Simulation summary

* 1L SnS2 on a TaS2 electrode: r2SCAN+rVV10 unrelaxed work of separation W_sep 0.242 J m-2, vertical distance between the monolayer and the surface 3.314 Å, work function Φ of the contact 6.128 eV, sheet-induced vacuum level shift -0.096 eV